| crystal | symmetry | case | theory | remark | result |
|---|---|---|---|---|---|
| Cu₂HgGeSe₃Te | #8 | - | LDA | - | density of states within about 0.4 eV of the Fermi level 0.158 states/eV per atom |
| Ba₂MgSeO₆ | #225 | neutral missing magnesium atom (v_Mg), 40-atom cell, from the pure elements | SevenNet-0 (machine-learned potential) | - | formation energy 5.9 eV |
| cubic Laves phase PuPt₂ | - | neutral antisite platinum on the plutonium sublattice (Pt_Pu), 24-atom cell, Pt-rich | LDA | doubtful: it includes the strain energy of another functional's geometry | formation energy -0.6 eV |
| ScCu₃Ga₂ | #194 | (101̄0) surface, 7.2 Å film | PBEsol | - | theoretical band gap 0.0 eV |
| CdZn2Se3 | Cc | - | r2SCAN | - | lattice constant a 7.117 Å; lattice constant b 12.37 Å; lattice constant c 7.096 Å |
| Co₄CuAl₅ | #123 | tin on the aluminum site (Sn_Al) (site 1 of 3), 20% Sn | PBEsol | - | density of states within about 0.4 eV of the Fermi level 0.535 states/eV per atom |
| MgTaRh2 | P4/mmm | (110) surface, 10.7 Å film | HSEsol+SOC | - | density of states within about 0.2 eV of the Fermi level 0.477 states/eV per atom |
| Sc₅CoAg₄ | #123 | - | LDA | doubtful: it includes the strain energy of another functional's geometry | formation energy -0.3 eV per atom |
| RbBaHgBi | F-43m | neutral Hg-on-Ba antisite, 32-atom cell | revM06 | doubtful | theoretical widest gap near the Fermi level 1.710 eV |
| YAgSSe | #4 | - | r2SCAN | - | shear modulus (Hill average) 30.34 GPa; Young's modulus (Hill average) 78.85 GPa; Poisson's ratio (Hill average) 0.299; longitudinal speed of sound in a polycrystal 4.387 km/s; transverse speed of sound in a polycrystal 2.348 km/s; elastic Debye temperature 273.7 K |
| ordered Mg₀.₅Zn₀.₅O | #122 | gallium on the zinc site (Ga_Zn), under +0.75% of biaxial strain in the (001) plane, 1 in 8 | HSE06 | doubtful: it includes the strain energy of another functional's geometry | substitution energy 0.6 eV |
| Mn4CoAl5 | P4/mmm | - | PBEsol | - | formation energy -0.3 eV per atom |
| K₂MgGeSe₄ | #121 | (1 0 0) surface, 11.9 Å film | WC | doubtful: it includes the strain energy of another functional's geometry | surface energy 0.3 J/m² |
| CaPdIn5 | P4/mmm | neutral N interstitial, 28-atom cell, from the pure elements | PBEsol | doubtful | formation energy 0.6 eV |
| Ta4Cr | I4/m | (100) surface, 3.6 Å film | SCAN+rVV10 | - | net magnetic moment 0.8 μB per atom |
| ordered Sc₂Se₁.₅S₀.₅Te | #8 | - | LDA | doubtful: it includes the strain energy of another functional's geometry | formation energy -1.6 eV per atom |
| Mg₆Bi₂N | #225 | - | r2SCAN | - | volume 20 Å³ per atom |
| CoPt2Cu | R-3m | - | EAM (force field) | without LO-TO splitting | highest zone-center phonon frequency 250 cm⁻¹ |
| V₂Pt₃Zn | #123 | - | BLYP | - | theoretical band gap 0.0 eV |
| Fe₅AgGe₂ | #115 | middle pair | r2SCAN | - | shortest distance between the two Ag atoms 3.971 Å |
| ordered SnS₀.₇₅SeTe₀.₂₅ | #160 | neutral selenium self-interstitial (Seᵢ), 24-atom cell | r2SCAN | - | theoretical gap between filled and empty levels 0.000 eV |
| NiZrGeAs | #129 | (1 0 0) surface, 5.6 Å film | GAM | doubtful: it includes the strain energy of another functional's geometry | surface energy 1.5 J/m² |
| LaCuPdSb₂ | #129 | neutral antisite copper on the antimony sublattice (Cu_Sb) (4-fold site), 40-atom cell | PBEsol | - | density of states within about 0.4 eV of the Fermi level 0.417 states/eV per atom |
| GaAlSe3 | - | neutral Al-on-Ga antisite in a sheet, 60-atom cell | r²SCAN+D3(BJ)-ATM | - | electron affinity 3.9 eV |